compound & symmetry & case & method & remark & result & experiment \\
\hline
trigonal Ti3B8O6N8 & No. 147 & - & r2SCAN & - & calculated density 2.80 g/cc; E_compound − E_competing phases 69 meV/atom; cohesive energy (E_coh) 6.75 eV atom⁻¹ & - \\
rhombohedral Ta4C3 & No. 160 & - & r2SCAN & - & formation enthalpy -0.66 eV atom⁻¹ & - \\
tetragonal Ti4GaGe3Te4 & No. 111 & - & r2SCAN & - & calculated E_g 0.00 eV & - \\
orthorhombic AlSr3N3 & No. 64 & - & r2SCAN+rVV10 & - & formation enthalpy -1.02 eV atom⁻¹ & - \\
Fe3CoAl4 & P4/mmm & - & r2SCAN & - & bulk modulus B_0 146 GPa & - \\
trigonal Al35O3N33 & No. 156 & - & r2SCAN & - & calculated density 3.23 g/cc; E_compound − E_competing phases 21 meV/atom; cohesive energy (E_coh) 5.84 eV atom⁻¹ & - \\
(1 0 0)-oriented triclinic Hg2S4O4 surface & No. 2 & - & band alignment in G0W0 (on r2SCAN's bands) & the crystal distorts in a learned potential & ionisation energy of the most stable surface (G₀W₀) 6.54 eV; EA (G0W0) 3.93 eV & - \\
(3 1 1)-oriented cubic AlTaOs2 surface & No. 225 & - & r2SCAN & - & surface energy 3.63 J m-2 & - \\
tetragonal ZnCuAgSiS4 & No. 82 & - & HSEsol & - & V/N 18.9 Å³ per atom & - \\
rhombohedral BiNaF6 & No. 148 & - & HSE06 & - & formation enthalpy -2.22 eV atom⁻¹ & - \\
K2ZnZrSe3S & Cm & - & r2SCAN & - & rigidity modulus 20 GPa; E 52 GPa & - \\
rhombohedral LiCsO & No. 166 & - & optB86b-vdW & - & V/N 19.5 Å³ per atom & - \\
(2 2 1)-oriented cubic GaEu3O surface & No. 221 & - & r2SCAN & - & surface energy 0.79 J m-2 & - \\
KLiAgAsSe2S2 & C2 & - & r2SCAN+rVV10 & - & formation enthalpy -0.69 eV atom⁻¹ & - \\
monoclinic ZnLi4Ge2Te3S4 & No. 5 & - & r2SCAN+rVV10 & - & calculated density 3.79 g/cc; E_compound − E_competing phases 61 meV/atom; cohesive energy (E_coh) 3.37 eV atom⁻¹ & - \\
monoclinic Hf3YN5 & No. 8 & - & r2SCAN & - & V/N 13.5 Å³ per atom & - \\
monoclinic Al2Ga2ZnMgTe2Se6 & No. 3 & - & r2SCAN+rVV10 & - & net spin moment 0.00 μB per atom & - \\
monoclinic WAcO4Cl & No. 14 & start: r²SCAN & GW (G0W0@r2SCAN) & - & calculated E_g 6.29 eV & - \\
monoclinic Hf2Pb3O10 & No. 14 & - & r2SCAN & no self-trapped carrier was found & electron self-trapping energy 0.00 eV & - \\
(0 0 1)-oriented monoclinic Ga2Ge2O7 surface & No. 14 & - & r2SCAN & - & surface energy 1.13 J m-2 & - \\
hexagonal Pt2Si3 & No. 187 & - & r2SCAN & - & V/N 17.3 Å³ per atom & - \\
Al3O4(OH) & P1 & - & HSE06 & - & calculated E_g 7.30 eV & - \\
tetragonal perovskite NbKO3 & - & - & HSE06 & - & calculated minimum direct band gap 3.91 eV; calculated band-gap energy (incl. SOC) 2.95 eV; calculated density 4.61 g/cc; E_compound − E_competing phases -52 meV/atom & NbKO3 (perovskite type): density 4.62 g/cm³ (X-ray cell volume) \\
cubic PdMgTe & No. 216 & - & r2SCAN & - & calculated E_g 0.00 eV & - \\
Ti9N7 & P-1 & - & r2SCAN & - & bulk modulus B_0 236 GPa & - \\
(10-14)-oriented rhombohedral BeSr3O4 surface & No. 167 & - & r2SCAN & - & surface energy 0.94 J m-2 & - \\
tetragonal Ga2ZrGe & No. 119 & - & r2SCAN & - & formation enthalpy -0.43 eV atom⁻¹ & - \\
orthorhombic Ni8Nd8Sr3Sb8Te3 & No. 44 & - & r2SCAN+rVV10 & - & bulk modulus B_0 71 GPa & - \\
monoclinic Pd8Rh4Li2Na2Ge3Si3 & No. 12 & - & r2SCAN & - & net spin moment 0.00 μB per atom & - \\
orthorhombic InMnPO4 & No. 33 & - & r2SCAN+U & - & net spin moment 0.00 μB per atom & - \\
Mg2Sc7InTiTe14Se2 & R3m & - & r2SCAN+rVV10 & - & V/N 30.6 Å³ per atom & - \\
rhombohedral Ti2LuB6 & No. 166 & - & r2SCAN & - & calculated density 6.62 g/cc; cohesive energy (E_coh) 6.60 eV atom⁻¹; DOS at E_F 0.207 per eV per atom & - \\